Calculated properties

| formula | symmetry | system | functional | calculated minimum direct energy gap [eV] |
|---|---|---|---|---|
| Cl3CuNa2 | P-3m1 | at 12 GPa | HSE06+D3(BJ) | 4.615 |
| MoSeTe | Pm | -0.8% biaxial strain in the (001) plane | vdW-DF-C09 | 0.829 |
| Al5As6In | Pmm2 | - | GW (G₀W₀@PBE) | 1.760 |
| S4SnZr | - | two-dimensional structure, +3% uniaxial strain in its plane, at right angles to a shortest lattice vector | HSE06@PBE | 1.805 |
| LiInO2 | I41/amd | +1.5% biaxial strain in the (001) plane | r2SCAN+rVV10 | 3.119 |
| C2SiZr | P63mc | - | r²SCAN | 1.170 |
| ordered Mg0.25Zn0.75S0.5Se0.5 | Cm | on the lattice of MgCd3S2Se2 | mBJ | 2.658 |
| monoclinic AlNbO4 | C2/m | - | optB86b-vdW | 3.713 |